r2SCAN run on Pd4In3 (R-3), Al substituting for In, 1 in 12 finished: density of states within about 0.4 eV of the Fermi energy = 0.349 states/eV per atom
r2SCAN run on hexagonal YAuSi (P63/mmc), V_{Y}^×, 24 atoms per supercell finished: density of states within about 0.4 eV of the Fermi energy = 0.455 states/eV per atom
r2SCAN+SOC run on tetragonal TaW2Mo3 (P4/mmm), Sn_{Ta}, on 1 of 4 sublattice sites finished: density of states within about 0.4 eV of the Fermi energy = 0.507 states/eV per atom
r2SCAN+SOC run on tetragonal CaLa5S8 (I-4), S_{i}^×, 28 atoms per supercell finished: density of states within about 0.4 eV of the Fermi energy = 0.030 states/eV per atom
PBEsol run on monoclinic Yb3Cu4Si4 (C2/m), V_{Yb}^× (12-fold site), 33 atoms per supercell (remark: doubtful: the average over energy may be far from the value at the Fermi level itself, and can even change the other way) finished: density of states within about 0.4 eV of the Fermi energy = 2.955 states/eV per atom
r2SCAN+SOC run on monoclinic BaIrCu (C2/m), Sr_{Ba}, on 1 of 12 sublattice sites finished: density of states within about 0.4 eV of the Fermi energy = 0.453 states/eV per atom
PBEsol run on fluorite-type PtSn2 (Fm-3m), Y_{Pt}, on 1 of 8 sublattice sites finished: density of states within about 0.4 eV of the Fermi energy = 0.407 states/eV per atom
r2SCAN run on Mo3Al2C (P4132), Hg substituting for Al, 1 in 8 finished: density of states within about 0.4 eV of the Fermi energy = 0.597 states/eV per atom
PBEsol run on Nb5Si3 (Fmmm) finished: density of states within about 0.4 eV of the Fermi energy = 0.425 states/eV per atom
r2SCAN run on rhombohedral KPtF6 (R-3m), Sr_{K}, dopant: Sr, 25% finished: density of states within about 0.4 eV of the Fermi energy = 0.867 states/eV per atom
r2SCAN-L run on monoclinic Ba2SrTaO6 (P21/c) finished: density of states within about 0.4 eV of the Fermi energy = 1.013 states/eV per atom
MS1 run on delta-Pd2Al3, Ge_{Pd}, dopant: Ge, 3.57% finished: density of states within about 0.4 eV of the Fermi energy = 0.216 states/eV per atom